InMe3 adsorbed on fluorinated rutile GeO2(110), with 5.6 terminal F and 5.6 bridging F per nm², coverage 0.93 per nm², intact | r²SCAN+rVV10 (remark: partly dissociated, with a bond stretched by over 18%; the gap nearly closes, so it's sensitive to the cell and method; at best metastable, as a reacted form is lower in r2SCAN+rVV10) | shortest interfacial In-F bond, adsorbate In to substrate F 2.26 Å | maximum adsorption-induced In–C bond length change 0.559 Å | maximum adsorption-induced C–H bond length change -0.011 Å
near-interface O vacancy complexed with 2 F atoms at a-SiO2/monolayer MoS2, in the amorphous SiO2, 1.8 Å away from interface 1 | r²SCAN+rVV10 (remark: one site in one model; includes a wider rearrangement of the stack; not checked against measurements) | binding energy (positive if bound) relative to 2 free F atoms (Fermi level at the VBM of monolayer MoS2) 11.70 eV
hydroxylated (-111) face of monoclinic-phase ZrO2 bearing 4.5 bridging OH groups per square nanometer, N atom (bonded to 2 H and C, and to Zr of the surface; donating an H bond to O) of intact adsorbed BuNH2, adsorbate coverage of 0.75 per nm² | r²SCAN+rVV10 (remark: a bond of the surface opens) | min. N-H bond distance 1.02 Å | longest N-H bond distance 1.03 Å | nitrogen–carbon bond length 1.48 Å | nitrogen–zirconium bond distance to the surface 2.40 Å | H-bond distance between its own H and the accepting O atom 1.89 Å | height z (z = 0 at the top heavy atom of the adsorbate-free surface) 1.0 Å
gaseous RhCl2(OH), name: dichloro(hydroxo)rhodium | binary-encounter-Bethe (BEB) theory on G0W0 levels//ωB97X-D3(BJ) (remark: not checked against measurements; a ground state's spin is unsure) | total electron impact ionisation cross-section at 10 eV 0.00188 Å² | total electron impact ionisation cross-section at 12 eV 0.513 Å² | total electron impact ionisation cross-section at 15 eV 2.26 Å² | total electron impact ionisation cross-section at 20 eV 5.56 Å² | total electron impact ionisation cross-section at 30 eV 9.96 Å² | total electron impact ionisation cross-section at 50 eV 13.6 Å²
(V_N + F) near the interface of polar-oriented GaN with overlying Si3N4, Si3N4/GaN interface #1 (Ga-polar, (0001)), 1.2 Å on the amorphous Si3N4 side | DFT-r2SCAN (remark: one site in one model; not checked against measurements) | passivation energy ΔE_pass w.r.t. molecular F2 at E_F − E_VBM = E_g/2 in GaN (< 0 if exothermic) -4.66 eV | HF-based passivation reaction energy with 1/2 H2 by-product (negative if exothermic), Fermi energy at mid-gap of GaN -1.84 eV
the reaction MoO2Br* → MoO2* + Br* on Si-terminated Mo5Si3(110) | r²SCAN+rVV10//rev-vdW-DF2 (remark: the same calculation in rev-vdW-DF2 missed its lab check; no saddle, and the path may rise further) | maximum energy along the proposed reaction path, relative to the adsorbed reactant 0.46 eV
SiO2/Si3N4 interface, O atom (bonded to 3 Si at 1.74 to 1.96 Å; 4.2 Å from the defect's centre; 1.8 Å into the amorphous SiO2 from the interface) at an O vacancy (charge +2; 5.1 Å into the amorphous SiO2 from the interface) in a stack | HSE06 ΔSCF (remark: atoms' shifts narrowly missed their lab check; one small model of the interface) | O 1s CLS vs. the same atom with the defect absent 2.88 eV
protolytic elimination of HF from Pt(NH2)3F3 + NH3 to form Pt(NH2)4F2 in the gas phase | ωB97M-V//ωB97X-D3(BJ) | quantum tunnelling correction factor at 100 °C from the Eckart model for the highest transition state 1 | quantum tunnelling correction factor at 200 °C from the Eckart model for the highest transition state 1 | quantum tunnelling correction factor at 300 °C from the Eckart model for the highest transition state 1 | quantum tunnelling correction factor at 400 °C from the Eckart model for the highest transition state 1
the reaction Al(CH3)3* → Al(CH3)2* + CH3* on Mo(321) precovered with 7.2 CH3 per nm², 1.11 nm² cell | RPBE//rev-vdW-DF2 (remark: the saddle has no imaginary mode on a rigid slab; the layer rearranges into a higher form than its reference, and a lower one may exist; the search may have missed a lower arrangement of the layer; it binds differently on the clean surface; the clean surface's value is doubtful) | transition-state energy relative to that on the clean surface, both referenced to the gas phase 3.36 eV
glassy Y2Si2O7, reaction Si-O + HF → Si-F + H-O of one molecule with one Si-O bond, one site chosen for a low-lying TS, bond length 1.58 Å, attacked Si neighbors: 4 O, leaving O neighbors: 1 Si + 2 Y, angles to the bond: 99°, 158° | r²SCAN+rVV10 (remark: this method missed its lab check on reaction energies; a learned potential made the glass; other bonds change too; the search is unsure in glasses with a metal; the molecule splits at another bond first; the attacked bond doesn't fully break) | reaction free energy (25 °C, 1 bar of each gas) 0.00 eV | reaction free energy (400 °C, 1 bar of each gas) 0.59 eV | reaction free energy (900 °C, 1 bar of each gas) 1.35 eV
Hf diffusion along the Σ7 (21-30)[0001] symmetric tilt grain boundary in hcp Ru | DFT-r2SCAN (remark: this method missed its lab check) | energy barrier for migration along [4-510] of the pair formed by Hf on a Ru site and a Ru vacancy 3.77 eV | barrier to hafnium migration by an interstitial or interstitialcy mechanism along [4-510] 4.63 eV
non-crystalline Ga-Zn oxide of metal composition Ga:Zn = 1:1, O atom (neighbours Ga at 1.82 Å (which has 4 O), Ga at 1.83 Å (4 O), Zn at 1.96 Å (4 O)), defect-free, melt-quenched sample 3, broadened by 1 eV, energy scale aligned to the experimental peak of ZnO | r²SCAN with a full core hole (remark: not checked against measurements; a learned potential made the glass) | O K-edge peak absorption cross section (single peak) 1.24 Mb